Computed values

formula  symmetry  case  theory  remark  result
RaCd2P2  P-3m1  (11-20) surface, 11.0 Å film  r²SCAN+SOC  doubtful: it includes the strain energy of another functional's geometry  γ_surf 0.62 J m-2
orthorhombic Zr5Zn2Sn  #69  neutral vacant Zn site (Va_Zn) (site 1 of 2), 32-atom cell, from the pure elements  r2SCAN meta-GGA  doubtful: it includes the strain energy of another functional's geometry  E_f 1.28 eV
tetragonal Ag2Zn2Sn  #127  Au dopant on a Zn site (Au_Zn), 1 in 12  DFT-LDA  -  density of states within about 0.4 eV of the Fermi energy 0.277 states/eV per atom
CdI2  P-3m1  sheet, 1 layer  DFT-LDA  -  E_vac − E_CBM 4.01 eV
MgLaIrGe2  -  (100) slab, about 12 Å thick  r2SCAN meta-GGA  -  density of states within about 0.2 eV of the Fermi energy 0.493 states/eV per atom
MgGeO3 ilmenite  -  (10-11) face, 4.1 Å film  SCAN  -  E_vac − E_VBM 5.62 eV
YZr3N4  Cmmm  -  r2SCAN meta-GGA  -  lattice parameter along the a axis 6.593 Å; unit-cell edge length b 9.302 Å; unit-cell parameter c 3.282 Å
tetragonal V2MoAl  #131  -  r2SCAN meta-GGA  -  lattice parameter along the a axis 4.792 Å; unit-cell parameter c 4.944 Å
orthorhombic PdF4  #64  -  HISS  doubtful  computed energy band gap 1.85 eV
orthorhombic Zr2In  #63  -  MACE-MPA-0 (machine-learned potential)  -  compression modulus 98 GPa
Li4NbFe3O12  P2  -  DFT-LDA  not the ground state  maximum local spin moment 2.128 μB
GaAl7P8  P-42m  neutral Al vacancy (site 2 of 4), 64-atom cell  HISS  -  computed energy gap between occupied and unoccupied states 1.333 eV; net μ_spin per cell 3 μB; maximum local spin moment 0.407 μB
orthorhombic In7Sn5  #25  -  r2SCAN meta-GGA  -  density of states within about 0.4 eV of the Fermi energy 0.454 states/eV per atom
CaPb  P4/mmm  (110) surface, 15.1 Å film  DFT-LDA  -  density of states within about 0.2 eV of the Fermi energy 0.552 states/eV per atom
Ti4Pt4GeSi3  R3m  neutral Ti vacancy (site 1 of 4), 36-atom cell  r²SCAN+rVV10  doubtful  computed maximum gap around the Fermi energy 0.358 eV
monoclinic Ca4Bi4O8I3Br  #8  -  MACE-MPA-0+D3(BJ) (machine-learned potential)  -  volume per atom 21.0 Å³/atom